| Formula | Space group | Method | Remark | Magnetic moment [μB per atom] |
|---|---|---|---|---|
| Li-Yb-Zn-In compound LiYb2ZnIn2 | P-6m2 | r²SCAN | - | 0.00 |
| dhcp neodymium | P6_3/mmc | r²SCAN | 4f moments left out | 0.00 |
| Sc-Zr-Mn-Ni compound ScZrMnNi3 | R3m | r²SCAN | - | 0.51 |
| AlOBr | Pca21 | rev-vdW-DF2 | - | 0.00 |
| Zr-Rh-Sn compound Zr2Rh3Sn3 | P6_3/mcm | PBE | - | 0.00 |
| rubidium bismuth selenide (RbBiSe2) | R-3m | PBE | - | 0.00 |
| cesium nickel oxide (Cs9Ni8O17) | Cm | r2SCAN+U | the magnetic order is undecided | 0.24 |
| lanthanum tantalate (LaTaO4) | Cmc2_1 | r2SCAN+rVV10 | - | 0.00 |